DFT results

DFT (r2SCAN) run on PtAgBi [F-43m] finished: V/N = 22.6 Å3/atom
DFT (r2SCAN) run on RbLaTiO4 [P4/nmm] finished: V/N = 14.8 Å3/atom
DFT (r2SCAN) run on Au4SnSb2 [C2/c] finished: V/N = 22.2 Å3/atom
DFT (r2SCAN) run on CoAl2 [I4/mmm] finished: V/N = 12.8 Å3/atom